AuPt2Zn (I-4m2) (-3% biaxial strain parallel to (001), zero out-of-plane strain) was studied in DFT (PBEsol), where its lowest optical phonon frequency at Γ (imaginary shown as negative) equals 107.5 cm⁻¹.

Within DFT-LDA, Y2NbVO8 (I-4m2) is found to have a formation energy referenced to the I41/amd phases of YVO4 and YNbO4 of 1.816 meV/atom.

Al2TeSe4 (I4/m) (under an applied pressure of 0.5 GPa) was studied in r2SCAN meta-GGA, where its volume change equals -2.341 %.

MgIr3 (Imm2) (-0.75% isotropic strain within the (001) plane) was studied in DFT (PBEsol), where its atomic volume equals 14.1 Å³/atom.

Within PBE0+SOC, CsSiO6I (P312) is found to have an atomic volume of 15.9 Å³/atom.

Ca2GeTe3 (P-3m1) was studied in PET-OMAD-S (machine-learned potential), where its lowest optical phonon frequency at Γ (imaginary shown as negative) equals 59.76 cm⁻¹.

ZrGeO4 (Cmmm) was studied in HSE06 hybrid DFT, where its ΔHf equals -2.58 eV/atom.

Within HSE06 hybrid DFT, Cs3KAu2P2 (Pm) is found to have a ΔHf of -0.47 eV/atom.

Within HSE06 hybrid DFT, Sr2Bi2S5 (C2/m) is found to have a computed bandgap energy of 2.11 eV.

Within PET-OMat-S+D3(BJ) (machine-learned potential), BaCaAs2 (P-6m2) is found to have an atomic volume of 30.8 Å³/atom.

Within LAK, Ta5Pd2 (I4/mmm) (+2.4% biaxial strain parallel to (001), zero out-of-plane strain) is found to have a density of electronic states g(E) within roughly 0.2 eV on either side of the Fermi level of 0.856 states/eV per atom.

Within r²SCAN+D3(BJ), CuSiO3 (Pmma) (-1% biaxial strain in the (001) plane) (remark: not the ground state; without LO-TO splitting) is found to have a highest phonon wavenumber at q = 0 (without LO–TO splitting) of 1092 cm⁻¹.